Simulation summary

We ran r2SCAN+rVV10//rev-vdW-DF2 on the reaction Co(iPr-dad)2(g) + 8 SiH2Cl2(g) → CoSi2(s) + 6 SiCl2(g) + 6 C2H2(g) + 4 HCN(g) + 14 H2(g) + 4 HCl(g) (iPr-dad: 1,4-diisopropyl-1,4-diazabutadiene) (remark: this method missed its lab check, putting depositions too far uphill) and found that its electronic reaction energy is 38.14 eV, its reaction free energy with each gas at 1 bar (200 °C) is 17.87 eV, its reaction free energy with each gas at 1 bar (300 °C) is 14.31 eV and its reaction free energy with each gas at 1 bar (400 °C) is 10.73 eV.